Ru3Rh(100) in No. 44, 8.1 Å film | HSEsol | computed VBM–CBM gap 0.00 eV
Rh2O3(II)-type gallium oxide(010), 7.5 Å film | HSE06 | computed VBM–CBM gap 2.65 eV; vs observed: bulk Ga2O3 (β, C2/m): optical gap = 4.55 eV (single crystal, (010) face, UV transmission)
CaNi8 in No. 139, N_i⁰, 27-atom cell | r2SCAN+rVV10 | electronic density of states near the Fermi level (within about 0.4 eV) 1.032 states/eV per atom | near-E_F spin polarization -62.70 % | total spin moment per cell 13.38 μB | max. atomic spin moment m_s 0.722 μB
La3Bi2S(11-20) in No. 164, 6.7 Å film | HISS (remark: doubtful: it includes the strain energy of another functional's geometry) | surface energy σ 0.93 J/m^2
Pb5SSe4 in I4/m, (100) surface, 9.6 Å film | WC | electron affinity (EA) 3.60 eV
B4As3P in No. 215 | PBEsol | cell volume per atom 13.1 Å3/atom
Fr5HF4(001) in No. 87, 9.2 Å film | HSE06 | electron affinity (EA) 0.60 eV
La3Al2 in P4/mbm | HSE06 | electronic density of states near the Fermi level (within about 0.4 eV) 0.908 states/eV per atom
ScOI, Br substituting for I (2-fold site) in a sheet, 25% Br | HSE06 (remark: doubtful) | ionization potential (IP) 6.44 eV
CoAsS in Pca21, Te substituting for As, 1 in 8 | PBEsol (remark: doubtful) | total spin moment per cell 0.374 μB | max. atomic spin moment m_s 0.055 μB
HfRhAs in Pnma, Si substituting for As, 1 in 8 | r2SCAN | energy of substitution -0.35 eV
Cu2CdO4 in I41/a | WC | computed largest gap near E_F 0.255 eV | computed ε(lowest unoccupied) − ε(highest occupied) 0.255 eV